Computed values

[DFT (r2SCAN)] ordered Rb₀.₅Na₀.₅ZnP in No. 164: main component V_zz of the EFG tensor at Rb = -7.12 ×10²¹ V/m², EFG asymmetry parameter η at the Rb site = 0.00, magnitude of C_Q(Rb) = 23.0 MHz, highest nuclear quadrupole resonance frequency of rubidium = 11.5 MHz, main component V_zz of the EFG tensor at Na = -0.158 ×10²¹ V/m², EFG asymmetry parameter η at the Na site = 0.00
[DFT (r2SCAN)] KIrZnH₆ in No. 149: cohesive energy E_c including the spin-orbit interaction = 2.81 eV atom⁻¹
[r2SCAN+U] La2NiGeO6 in P21/c: net magnetization = 0.00 μB/atom
[DFT (r2SCAN)] HfTaNb₂ in No. 123: elastic stiffness C11 = 224 GPa, elastic stiffness C12 = 109 GPa, elastic stiffness C13 = 125 GPa, elastic stiffness C33 = 199 GPa, elastic stiffness C44 = 35.8 GPa, elastic stiffness C66 = 40.2 GPa